Computed values

Task: estimate the r2SCAN meta-GGA result for FrPN2 in C2/c.
Answer: absolute value of the nuclear quadrupole coupling constant of nitrogen 2.32 MHz and highest N NQR frequency 1.99 MHz

Q: What does r²SCAN+rVV10 give for GdSbTe3 in R3m?
A: The absolute value of the nuclear quadrupole coupling constant of antimony is 16.9 MHz and the highest Sb NQR frequency is 5.06 MHz.

Q: What does r2SCAN meta-GGA give for LaMgAg4Zn2 in R-3m?
A: The absolute value of the nuclear quadrupole coupling constant of magnesium is 0.991 MHz, the highest Mg NQR frequency is 0.297 MHz, the V_zz(Zn) is 3.34 ×10²¹ V/m², the η_Q(Zn) is 0.00, the absolute value of the nuclear quadrupole coupling constant of zinc is 9.87 MHz and the highest Zn NQR frequency is 2.96 MHz.

Q: What does r2SCAN meta-GGA give for Na4CuAuP2 in C2/m?
A: The absolute value of the nuclear quadrupole coupling constant of copper is 47.1 MHz, the highest Cu NQR frequency is 24.2 MHz, the V_zz(P) is 3.15 ×10²¹ V/m² and the η_Q(P) is 0.13.